First-principles data

hydroxylated wurtzite ZnO(0001), with 5.6 bridging OH per nm², intact adsorbed acetylacetone (enol), coverage 0.92 per nm² by r2SCAN on r2SCAN+rVV10 geometries (remark: the slab has an unscreened polarization field; at best metastable, as a reacted form is lower; a bond of the surface opens) -> adsorbate-induced vacuum level shift relative to the adsorbate-free surface 0.94 eV
amorphous HfO2 with 6.7 F per nm², intact adsorbed HfCp(NMe2)3, coverage 0.84 per nm² by r2SCAN on r2SCAN+rVV10 geometries (remark: one small patch, and a learned potential made the glass; the surface is metastable, as it has a lower form) -> adsorbate-induced vacuum level shift relative to the adsorbate-free surface -1.31 eV